Si0.5Ge0.5(100)-(2×1), with one H on each dimer atom, surface Ge atom (bonded to H and 3 Si; level with the surface's top heavy atom) by r2SCAN+rVV10 (remark: one random arrangement of the alloy) => bond distance R(Ge–H) 1.54 Å, smallest bonded Ge–Si distance 2.40 Å, longest Ge-Si bond distance 2.44 Å